Simulation summary

With PBEsol, we obtain for Cr23C6-type Fe23B6 (Fm-3m) a mean current spin polarization ⟨P⟩ (e-ph scattering only) of 61 %, a phonon-limited current spin polarization P, maximized over direction of 61 %, an absolute value of the average spin polarisation of the phonon-limited current of 61 % and a phonon-limited resistivity along the most conductive direction at 300 K of 104.87 μΩ cm.